Computed values

Task: estimate the optB88-vdW result for Al substituting for Ge (Al$_\text{Ge}$) (6-fold site) in BaGe$_7$P$_{12}$ (space group R$\bar{3}$) (1-in-14 replacement) (remark: doubtful: it includes the strain energy of another functional's geometry).
Answer: substitution energy -0.97 eV

Q: What does HSE06 give for a neutral S self-interstitial (S$_\text{i}$) in AsN$_2$SZr$_4$ (space group P$\bar{6}$m2) (32-atom supercell)?
A: The average DOS within approximately ±0.4 eV of the Fermi level is 0.330 states/eV per atom.